First-principles data

| formula | space group | system | method | remark | result |
|---|---|---|---|---|---|
| low-density amorphous InGaZnO4 (5.53 g/cm³) | - | Zn atom (bonded to 4 O; 3.26 Å from the defect) at an O vacancy holding two H (charge +2; as one H on metal and a hydroxyl; the missing O was bonded to 3 In and 1 Ga; nearest metals Ga at 1.9 Å, In at 2.3 Å, In at 2.4 Å, In at 2.6 Å and In at 3.5 Å) | HSE06 on r2SCAN geometries | such values missed their lab check; a learned potential made the glass; includes a lasting rearrangement of the glass | C_Q (e²qQ/h) of ⁶⁷Zn -24.3 MHz |
| aluminum arsenide (AlAs) | F-43m | slip by 1/6[11-2] on the (111) plane, glide set, free-hole concentration of 10×10²⁰ cm⁻³ | LDA on r2SCAN geometries | not checked against measurements | unstable stacking energy, atoms relaxed only perpendicular to the fault plane 1025 mJ/m²; generalized stacking fault energy (GSFE) at the end of the slip path, relaxed only normal to the fault plane 16.2 mJ/m² |
| amorphous In-Ga-Zn oxide (In:Ga:Zn = 1:4:1) | - | Ga atom (bonded to 5 O; 3.94 Å from the defect) at interstitial H (charge -1; as H on metal; nearest metals In at 1.9 Å, In at 2.0 Å, Zn at 2.8 Å, In at 2.9 Å and Ga at 3.2 Å) | r²SCAN | not checked against measurements; a learned potential made the glass; usually not the lowest form at this charge; without the cell's charged background, about 0.2 eV higher per unit of positive charge; with the core hole its sign may differ | Ga 1s BE shift (initial state only) vs. mean Ga BE of the defect-free film 0.11 eV; defect-induced initial-state shift in the Ga 1s binding energy of the same atom -0.15 eV |
| silicon (Si) | Fd-3m | tin replacing silicon at the Shockley partial of 90° character, Burgers vector 1/6⟨112⟩, line along ⟨110⟩, glide plane (111), core structure: glide set, with the single-period reconstruction, one defect per 15.4 Å of line | r²SCAN | this method missed its lab check | dislocation binding energy for a Fermi level 0.08 eV above the valence band maximum, positive if attractive 0.48 eV; dislocation binding energy for a Fermi level 0.59 eV above the valence band maximum, positive if attractive 0.48 eV |
| pristine Ru(0001) | - | band of the Al-Cl stretch of Cl bonded to Al and Ru (one mode per cell) at the reacting site after the step AlCl3 → AlCl2* + Cl*, in-plane cell area of 1.0 nm² | GGA-PBEsol | the product may have lower forms | ⟨d⟩ of the stretching bonds 2.283 angstrom |
| Ti(NH3)Cl4* → Ti(HCl)(NH2)Cl3* on N/Ti-terminated TiN(100) | - | - | harmonic transition-state theory on rev-vdW-DF2 | this method missed its lab check on barriers | 200 °C forward rate constant, log10(k/s⁻¹) -2.2; 300 °C forward rate constant, log10(k/s⁻¹) 0.3; 400 °C forward rate constant, log10(k/s⁻¹) 2.0; log₁₀ of the backward rate constant kb (s⁻¹) at 300 °C 10.7 |
| AgMo6S8 | R-3 | r2SCAN structure | PBEsol + Boltzmann transport with a constant mean free path | not checked against measurements | transverse ordinary magnetoresistance Δρ/ρ0 (three-axis mean, B × mean free path = 100 T·nm) 2.4 %; transverse ordinary magnetoresistance Δρ/ρ0 (three-axis mean, B × mean free path = 1000 T·nm) 48 %; orbital Δρ/ρ (B ∥ I, three-axis average, Bℓ = 100 T nm) 1.5 %; orbital Δρ/ρ (B ∥ I, three-axis average, Bℓ = 1000 T nm) 26 % |
| amorphous In2O3 | - | O atom (bonded to 4 In; 3.95 Å from the defect) at an O vacancy holding one H (charge +1; as H on metal; the missing O was bonded to 4 In; nearest metals In at 2.0 Å, In at 2.5 Å, In at 2.6 Å, In at 3.0 Å and In at 3.7 Å) | HSE06 on r2SCAN geometries | such values missed their lab check; a learned potential made the glass; the sign means little, as η is near 1 | C_Q(¹⁷O) -2.02 MHz |
| amorphous phase of In-Ga-Zn-O with 3:1:1 cation stoichiometry | - | 98 O atoms, quenched structure 1, no defects | r2SCAN with semicore states | such values missed their lab check; a learned potential made the glass | absolute oxygen-17 quadrupolar coupling C_Q averaged over all oxygen atoms 3.20 MHz; ⟨abs(C_Q)⟩ of ¹⁷O over the 37 sites with 3 metal–O bonds each 4.44 MHz; ⟨abs(C_Q)⟩ of ¹⁷O over the 61 sites with 4 metal–O bonds each 2.44 MHz |
| Hf-O bond breaking by H2O2(aq), without O-O scission, in HfO2 modeled as a Hf(OH)2F-OHf(OH)3 cluster | - | extra explicit waters: 3, etchant: 1 M, path: new group binds to the metal first | PBE0-D3(BJ)/SMD//B3LYP-D4 | this method missed its lab check; includes the metal's uptake of water; the metal may hold too few waters; forms with a further bridge, which can be much lower, were left out | G_rel of the 5th TS (Hf-O bond scission, T = 25 °C, referenced to separated reactants) -48.8 kJ mol⁻¹; Gibbs free energy change from the separated reactants to the product complex at 25 °C -57.4 kJ mol⁻¹ |
| Cu3Au-type PdCu3 | - | - | r²SCAN | not checked against measurements | combined area of the spin-up and spin-down Fermi surfaces 37.8 Å⁻²; ⟨vF⟩ 8.55 ×10⁵ m/s; g(EF), electronic density of states per atom at the Fermi level 0.387 states/(eV atom) |
| zinc oxide (ZnO) | - | (Va_O + Va_Zn) complex, charge 0, atom: Zn with 4 O at 1.89 to 2.02 Å, 3.1 Å from the defect | HSE06 ΔSCF on r2SCAN geometries | such values missed their lab check, which had only other elements | ΔEB(Zn 2p) relative to the perfect crystal -0.51 eV |
| amorphous phase of Ta36Si54N10 | - | formed by rapid cooling of the melt | r2SCAN on PBEsol geometries | a learned potential made the glass | approximate Ta contribution to the projected density of states at the Fermi level 80 %; approximate Si contribution to the projected density of states at the Fermi level 17 %; approximate N contribution to the projected density of states at the Fermi level 3 % |
| substitutional Sr_Hf defect at the (100) 180° domain wall of Pca2_1 HfO2 | - | tetragonal mode preserved across the wall, polar layers in registry, charge state -2, defect at (0, 0, 0) in the nonpolar parent cell, one defect per 51 Å² of wall | PBEsol on r2SCAN+rVV10 geometries | not checked against measurements; uncorrected for its images' field, which can attract the wall | magnitude of the defect energy difference between the two domains 0.009 eV |
| MoCl on O-precovered Mo(110) (10.7 O/nm²) | - | in-plane cell area 1.12 nm² | rev-vdW-DF2 | this method missed its lab check on clean surfaces; the layer rearranges into a higher form than its reference, and a lower one may exist; the layer has a lower arrangement that the search missed | formation energy (reference species: Mo(s), HCl(g), H2(g)) -0.07 eV; ΔΔE_ads vs. clean surface (positive = weaker binding) 0.66 eV |
| AlH(CH3)2I* + TaI4* → Ta(CH3)I4* + AlH(CH3)I* step on the (110) surface of Al3Ta with Al termination | - | - | rev-vdW-DF2 | this method puts whole depositions too far uphill | ΔEr (each adsorbed species calculated separately) 0.64 eV |
| a-Si3N4 with 4.3 NH2/nm² and 4.3 NH/nm² | - | tetraisopropoxohafnium adsorbed on a full inhibitor layer of acetic acid (bound by AcOH + NH2* → C2H3O2* + NH3; 4.3 per nm²), less one molecule per cell,, in-plane cell area 1.16 nm², pressure of the gas 10 Pa | transition-state theory on rev-vdW-DF2//r2SCAN+rVV10 | not checked against measurements; crowded by its periodic images; one patch of a glass that a learned potential made; the slab has a lower form; with estimated vibrations | log10 of the equilibrium fractional coverage by the intact molecule at 250 °C, ignoring reactions -8.7 |
| isolated Ir adatom at an Ni-alloyed A-type step edge on Ir(111) (Ni in alternate edge sites) | - | - | transition-state theory on PBEsol | the same calculation in r2SCAN+rVV10 missed its lab check on barriers; the adatom is metastable, as it's lower once it enters or rearranges the surface; the added element's arrangement is assumed | step-down hop rate per path at 25 °C 0.0025 s⁻¹; step-down hop rate per path at 100 °C 2.4 s⁻¹; step-down hop rate per path at 250 °C 5900 s⁻¹; step-down hop rate per path at 400 °C 460000 s⁻¹ |
| SiF(CH3)3_ads on platinum (111) | - | - | rev-vdW-DF2 | this method missed its lab check on binding energies | Gibbs free energy change on adsorption (harmonic) at 200 °C and 10 Pa 0.62 eV; Gibbs free energy change on adsorption (harmonic) at 300 °C and 10 Pa 0.85 eV; Gibbs free energy change on adsorption (harmonic) at 400 °C and 10 Pa 1.07 eV |
| gallium zinc oxide (amorphous, 1 Ga per 1 Zn) | - | Ga atom (neighbours O at 1.83, 1.83 and 1.86 Å; nearest metal Ga at 2.83 Å; 4.89 Å from the defect) with the most spin in its sphere at an O vacancy holding one H (charge 0; as H on metal; the missing O was bonded to 2 Ga and 1 Zn; nearest metals Zn at 1.9 Å, Ga at 1.9 Å, Ga at 2.3 Å, Zn at 3.3 Å and Ga at 3.3 Å) | LAK on r2SCAN geometries | not checked against measurements; a learned potential made the glass; the isotropic part lacks core polarization; this form is never the stable one in HSE06 | ⁶⁹Ga isotropic hyperfine coupling constant 1032 MHz; principal ⁶⁹Ga hyperfine coupling constant of smallest magnitude 963 MHz; ⁶⁹Ga HFC tensor principal value of intermediate magnitude 966 MHz; principal ⁶⁹Ga hyperfine coupling constant of largest magnitude 1167 MHz |
| L12 TiPd3 | Pm-3m | - | PBEsol + Boltzmann transport with electron-phonon scattering | the same calculation in r2SCAN missed its lab check | ρph(295 K) 11.5 μΩ-cm; EMFP at 295 K (ρλ product / phonon-limited resistivity) 28.1 nm |
| pristine W(110) compared with an amorphous Si3N4 surface carrying 4.3 NH2 and 4.3 NH groups per nm² | - | initial uptake of tetrakis(tert-butoxo)hafnium after the inhibitor (dimethylamino)trimethylsilane (100 Pa; a full layer wherever it stays), under 10 Pa of precursor | transition-state theory on r2SCAN+rVV10 (no better than guessing on published processes) | this method missed its lab check on sticking probabilities; first steps on ideal surfaces, not a film's selectivity; one patch of a glass that a learned potential made; the slab has a lower form; this approach missed its lab check on selectivity; uptake on W(110) may be too high | log10 uptake rate on W(110) minus log10 uptake rate on Si3N4 at 150 °C -20.6; log10 uptake rate on W(110) minus log10 uptake rate on Si3N4 at 250 °C -17.5; log10 uptake rate on W(110) minus log10 uptake rate on Si3N4 at 350 °C -14.7 |
| gaseous Ir(NH2)⁺ | - | quartet, cation of: amidoiridium | B2GP-PLYP-D3(BJ)//ωB97X-D3(BJ) | the doublet is spin-contaminated, so the true gap may differ much | doublet–quartet electronic energy gap (ED − EQ) 0.21 eV |
| AlN(10-10), with one NH2 on each top Al and one H on each top N, after adsorbing 8.6 HF per nm² | - | surface area of 0.93 nm² per cell | r2SCAN+rVV10 | a rebuilt layer, which a real surface needn't reach | mean Bader charge before the modification, lifted surface N bonded to 1 H of the added atoms -1.55 e; mean Bader charge on the modified surface, lifted N bonded to 1 added H -1.23 e |
| bare W(110) | - | F atom (bonded to 2 W of the surface) of the adsorbed product of the step MoF6 → MoF5* + F*, coverage 0.88 per nm² | PBEsol ΔSCF on r2SCAN+rVV10 geometries | not checked against measurements; the product may have lower forms | ΔBE(F 1s) vs. F bonded to Mo in MoF6(g) (adsorbate-free surface work function Φ added) -3.71 eV |
| the aqueous cleavage of the Si-O bond of Si(OH)-O at a corner of the cube Si8O12, whose other corners bear H (a cluster model of SiO2) by HF with H3O⁺ | - | 3 further explicit waters, etchant at 1 mol/L, its parts already together, associative path | PBE0-D3(BJ)/SMD//B3LYP-D4 | this method missed its lab check | largest free energy barrier at 25 °C measured from the reactants or any preceding minimum 90.4 kJ mol⁻¹; base-10 logarithm of the per-bond Eyring rate in s⁻¹ at 25 °C and a pre-associated etchant concentration of 1 mol L⁻¹ -3.0 |
| Ge(100)-p(2×2) + 9.4 Br/nm², adsorbed on the bare buckled-dimer surface | - | surface area of 1.28 nm² per cell | rev-vdW-DF2//r2SCAN+rVV10 | a rebuilt layer, which a real surface needn't reach; r2SCAN+rVV10 missed its lab check on level shifts | vacuum level shift relative to the unmodified surface, referenced to the electrostatic potential deep in the slab 1.24 eV |
| NH2-functionalized (101) face of α-cristobalite SiO2 (4.9 groups/nm²) | - | band of the antisymmetric N-H stretch of weakly hydrogen-bonded NH2 bonded to Si (8 modes per cell), in-plane cell area of 1.6 nm² | r2SCAN+rVV10 | not checked against measurements; one of several forms of this termination | surface-normal component of the infrared intensity per cell 40 km/mol |
| Cu_4 on one layer of hexagonal BN (h-BN) | - | lowest-energy isomer identified, without surface reaction | HSE06+D3(BJ)//r2SCAN+rVV10 | the same calculation in r2SCAN+rVV10 missed its lab check | island binding energy per atom with respect to well-separated adatoms (> 0 if bound) 1.37 eV; average binding energy per atom of the supported cluster, free-atom reference (positive = bound) 1.61 eV; energy cost of dividing into two surface-bound clusters with 2 and 2 atoms 1.07 eV |
| solid C8H12O8Si (SMILES CC(=O)O[Si](OC(C)=O)(OC(C)=O)OC(C)=O) | - | molecular crystal, space group P-421c, Z = 2 in the primitive cell | rev-vdW-DF2 | this method missed its lab check on differences between like compounds; this functional's sublimation energies depend on the pseudopotentials | static energy of sublimation ΔE_sub, phonons and molecular vibrations excluded 130.6 kJ mol⁻¹; heat of sublimation at 298 K 125.4 kJ mol⁻¹; intermolecular cohesive energy (molecules fixed in their crystal conformation) 137.9 kJ mol⁻¹; ΔE_relax (isolated molecule, crystal geometry → optimized geometry) -7.3 kJ mol⁻¹ |
| H-passivated Si0.5Ge0.5(100)-2×1 surface with one H atom per dimer atom | - | band of the bend of GeH bonded to three Si (2 modes per cell), in-plane cell area of 1.2 nm² | r2SCAN+rVV10 | not checked against measurements; this method's intensities are noisy on Si and Ge, and weak ones by twofold or more; one random arrangement of the alloy | surface-normal component of the infrared intensity per cell 0.3 km/mol |
| gas-phase protolysis Pt(CH3)2(cod) + N2H4 → Pt(NH2NH)(CH3)(cod) + CH4 | - | cod: 1,5-cyclooctadiene | ωB97X-D3(BJ) | - | Pt–C bond distance (reacting bond, first reactant) 2.06 angstrom; Pt–C Mayer bond order in the first reactant (reacting bond) 0.93; q_Hirshfeld(Pt) in the first reactant 0.36 e; second reactant's reacting H–N bond length 1.02 angstrom; Mayer bond order of the reacting H-N bond in the second reactant 0.99 |